At the r²SCAN level, an As vacancy near the Al<sub>2</sub>O<sub>3</sub>/Ga-terminated GaAs(001) interface (at 4.7 Å into GaAs off interface 1, the cation-terminated GaAs (001) upper face bordering Al<sub>2</sub>O<sub>3</sub>, with bonds to 4 Ga) (remark: one site in one model; the defect moves or rebonds away from this site; the same calculation in HSE06 missed its lab check) shows an ε(-1/-3) − E<sub>VBM</sub>, GaAs of 0.67 eV.